Pt9Sc2Y (P4/mmm)
functional: r2SCAN
ε2^inter(3 eV): 24
ε2^inter(5 eV): 10

Y4SiTe3 (Cmmm)
functional: r2SCAN+rVV10
ε2^inter(0.5 eV): 15
ε2^inter(0.75 eV): 4.1
ε2^inter(1 eV): 5.6
ε2^inter(1.25 eV): 6.7
ε2^inter(1.5 eV): 5.5
ε2^inter(2 eV): 7.8